Simulation summary

At the MS-B86bl level, Al2Pd (space group Fm-3m, no. 225) (at 4 GPa) shows a N(E) within ~0.2 eV of EF of 0.372 states/eV per atom and a ⟨vF⟩ of 10.87 10⁵ m/s. At the PBEsol+DMFT level, V2MoSe4Te2 (space group P-6m2) shows a largest lasting magnetic moment of any d shell in the paramagnetic regime of 0.656 Bohr magnetons, a max. instantaneous d moment of 1.901 Bohr magnetons and a quasiparticle mass enhancement of 1.570. At the DFT-PBEsol level, AgCu2AsSe4 (space group P-42m) shows a N(E) within ~0.2 eV of EF of 0.645 states/eV per atom, a G_VRH of 15.35 GPa, an E_VRH of 41.27 GPa, a C11 of 78.57 GPa, a C12 of 37.44 GPa and a C13 of 31.30 GPa. At the DFT-PBEsol level, Nb3PbO6 (space group P6322) shows a formation energy from the elements of -2.34 eV per atom.